DFT results

compound, space group, system, method, remark, result
TiRe3S6Te2, P3m1, -, r2SCAN+D3(BJ), without LO-TO splitting, highest zone-center phonon 424 cm⁻¹
tellurium disulfide, R-3m, -, HSE06+D3, -, calculated smallest direct gap 1.106 eV
MnIr2, Cmmm, +3.6% uniaxial strain along [010], SevenNet-l3i5 (machine-learned potential), -, "energy relative to the unstrained cell 13.66 meV/atom; uniaxial stress, positive in tension 9.060 GPa"
ZrPdAuSn, F-43m, -, r2SCAN, -, lowest optical phonon at the zone centre (negative if imaginary) 79.78 cm⁻¹
Hg2Zn3S2Te3, R3m, -, Stillinger-Weber (force field), without LO-TO splitting, highest zone-center phonon 402 cm⁻¹
YMgNS, R-3m, -, optB86b-vdW, doubtful: it includes the strain energy of another functional's geometry, formation energy -1.36 eV per atom
BaSrPdAg, F-43m, -, r2SCAN, -, lattice constant a 7.783 Å; density 6.188 g/cm³; mean distance to the nearest neighbour 3.370 Å
LaPtAs, P-6m2, -, HSEsol, -, calculated band gap 0.00 eV
Sn3P4, P-43m, -, LDA, -, hole mass (harmonic mean over directions) 0.364 m_e; shear modulus (Hill average) 33.95 GPa; Young's modulus (Hill average) 82.83 GPa; elastic constant C11 80.52 GPa; elastic constant C12 33.64 GPa
MgHgS2, R-3m, "+1% biaxial strain in the (0001) plane, other dimensions held", LDA, -, "energy relative to the unstrained cell 1.019 meV/atom; mean in-plane stress, positive in tension 0.845 GPa"
Ti2VSi3, Amm2, at 8 GPa, HISS, -, calculated band gap 0.00 eV
RhCu4Al5, P4/m, -, HSE06, -, volume 13.2 Å³ per atom
Al4As3Sb, Amm2, -, PBEsol, doubtful, mean electronic relative permittivity 10.32; mean lattice thermal conductivity at 300 K 36.51 W/(m K); mean lattice thermal conductivity at 300 K with a single isotope of each element 36.89 W/(m K); long-wavelength refractive index (mean over directions) 3.213
CaRhSn3, I4mm, -, PET-OMAD-S (machine-learned potential), -, lowest optical phonon at the zone centre (negative if imaginary) 47.57 cm⁻¹
Ga2In2AsSb3, R3m, -, MACE-MPA-0 (machine-learned potential), -, elastic constant C44 17.98 GPa; Poisson's ratio (Hill average) 0.302; Vickers hardness (empirical estimate) 3.099 GPa; longitudinal speed of sound in a polycrystal 3.686 km/s; transverse speed of sound in a polycrystal 1.964 km/s; elastic Debye temperature 206.7 K
titanium mononitride, P63/mmc, -, RPA@PBEsol, doubtful: it includes the strain energy of another functional's geometry, energy relative to the rocksalt structure 180.8 meV/atom